compound  symmetry  case  functional  result  experimental value
27R-SiC  -  +3% (0001) biaxial strain, out-of-plane dimension fixed  r2SCAN  hole mass (harmonic mean over directions) 0.503 m_e; energy relative to the unstrained cell 34.08 meV/atom; mean in-plane stress, positive in tension 16.60 GPa  SiC (6H, P63mc): hole mass = 1 m_e (p-type, Hall measurements)
monoclinic MnPS3  C2/m, No. 12  -  mBJ  magnetic moment 0.00 μB per atom  -
rhombohedral Si3C  R3m, No. 160  under uniaxial strain of -3% in the [1-100] direction  GFN1-xTB (tight binding)  density of states within about 0.2 eV of the Fermi level 0.138 states/eV per atom; energy relative to the unstrained cell 7.566 meV/atom; uniaxial stress, positive in tension -4.770 GPa  -
hexagonal MnTe  P63/mmc, No. 194  (0001) in-plane biaxial strain of -1.2%  LDA  density of states within about 0.2 eV of the Fermi level 1.222 states/eV per atom; mean Fermi velocity 2.329 10⁵ m/s; spin polarisation near the Fermi level -29.95 %; largest spin moment on one atom 1.498 μB; energy relative to the unstrained cell 3.405 meV/atom; mean in-plane stress, positive in tension -2.339 GPa  unstrained MnTe (NiAs type, P63/mmc): ordered moment = 5 μB (for Mn)
hexagonal Ni8In3Bi  P-6m2, No. 187  -  SevenNet-0 (machine-learned potential)  formation energy 0.01 eV per atom  -
gamma-Si3N4  Fd-3m  -  PBEsol  lattice constant a 7.746 Å; density 4.010 g/cm³; mean distance to the nearest neighbour 1.807 Å; shortest distance from Si to another atom 1.777 Å  a = 7.8 Å (γ, powder, X-ray diffraction), density = 4 g/cm³ (γ)
cubic SnS2  Fd-3m, No. 227  -  CHGNet 0.3.0 (machine-learned potential)  volume 24.9 Å³ per atom  -
MoReS4  -  sheet, +1% uniaxial strain along a shortest lattice vector  PBE  density of states within about 0.2 eV of the Fermi level 0.530 states/eV per atom; energy relative to the unstrained cell 0.824 meV/atom; uniaxial stress, positive in tension 0.679 N/m  -